Computed values

r2SCAN run on rhombohedral Zr3InF15 [R-3c], calculated at 300 K finished: frequency below which heat is carried in 100 nm grains (50%) = 84 cm-1, frequency below which heat is carried in 100 nm grains (90%) = 255 cm-1
r2SCAN run on rhombohedral Al2Zn3S6 [R3], calculated at 300 K finished: frequency below which heat is carried in 100 nm grains (50%) = 63 cm-1, frequency below which heat is carried in 100 nm grains (90%) = 137 cm-1
r2SCAN run on monoclinic Zr2HfCa3N6 [C2/m], calculated at 300 K finished: frequency below which heat is carried in 100 nm grains (50%) = 170 cm-1, frequency below which heat is carried in 100 nm grains (90%) = 355 cm-1
r2SCAN run on Sr2YbTaO6 [P21/c], at 300 K finished: frequency below which heat is carried in 100 nm grains (50%) = 70 cm-1, frequency below which heat is carried in 100 nm grains (90%) = 200 cm-1
r2SCAN run on gittinsite (ZrCaSi2O7), calculated at 600 K finished: frequency below which heat is carried in 100 nm grains (50%) = 132 cm-1, frequency below which heat is carried in 100 nm grains (90%) = 510 cm-1
r2SCAN run on orthorhombic IrInSc2O8 [Cmmm], calculated at 600 K finished: frequency below which heat is carried in 100 nm grains (50%) = 84 cm-1, frequency below which heat is carried in 100 nm grains (90%) = 248 cm-1
r2SCAN+U run on pyrochlore Mn2Y2O7, calculated at 600 K finished: frequency below which heat is carried in 100 nm grains (50%) = 91 cm-1, frequency below which heat is carried in 100 nm grains (90%) = 359 cm-1
r2SCAN run on trigonal RuSrSbO6 [P312], calculated at 600 K finished: frequency below which heat is carried in 100 nm grains (50%) = 78 cm-1, frequency below which heat is carried in 100 nm grains (90%) = 260 cm-1
r2SCAN+rVV10 run on matlockite-type barium fluoroiodide [P4/nmm], calculated at 300 K finished: frequency below which heat is carried in 100 nm grains (50%) = 60 cm-1, frequency below which heat is carried in 100 nm grains (90%) = 95 cm-1
r2SCAN+U run on triclinic V3TiO8 [P1], calculated at 300 K finished: frequency below which heat is carried in 100 nm grains (50%) = 107 cm-1, frequency below which heat is carried in 100 nm grains (90%) = 313 cm-1
r2SCAN run on Ba2WO3F4 [Cc], at 300 K finished: frequency below which heat is carried in 100 nm grains (50%) = 45 cm-1, frequency below which heat is carried in 100 nm grains (90%) = 680 cm-1
r2SCAN+rVV10 run on tetragonal In5AgTe8 [P-42m], calculated at 300 K finished: frequency below which heat is carried in 100 nm grains (50%) = 30 cm-1, frequency below which heat is carried in 100 nm grains (90%) = 54 cm-1